formula, space group, system, method, remark, result
cubic Cu, Fm3̄m, "Ti randomly substituted for Cu, concentration of 12.0 per 100 host sites", PBEsol, -, "electronic density of states at the Fermi energy, N(E_F) 0.52 states/(eV atom)"
cubic NbC, Fm3̄m, "Ga replacing Nb, rich limits from the elemental reference phases or the onset of spontaneous vacancy formation, neglecting secondary compound phases", optB86b-vdW on r2SCAN geometries, not checked against measurements, "solution energy of Ga under Nb-rich conditions, relative to bulk Ga 2.87 eV; solution energy of Ga under C-rich conditions, relative to bulk Ga 2.74 eV"
GaP (F-43m) with In on 3.12% of the Ga sites (7.7×10²⁰ cm⁻³), -, "periodic array of neutral dopants, at the undoped r2SCAN lattice, no spin-orbit coupling", r²SCAN, not checked against measurements, "conduction electron group velocity as a fraction of the undoped band's at the filling level for one electron per dopant atom, corrected for folding by the dopant superlattice 0.98; retained spectral weight (unfolded conduction band, at the level for 1 electron/dopant) 97 %; proportion of conduction-band wavefunction weight on In sites at E_F assuming one electron per dopant 1.6 %; CB weight on replaced host atom (undoped, at E_F for n = N_dopant) 1.9 %"
dipolar dissociation (DD) of an isolated InCl₂(NiPr₂) molecule by electron impact to give InCl₂⁻ and isomerized NiPr₂⁺, -, -, r2SCAN-D4//ωB97X-D3(BJ), not checked against measurements, thermodynamic energy threshold E_thr at 0 K 3.68 eV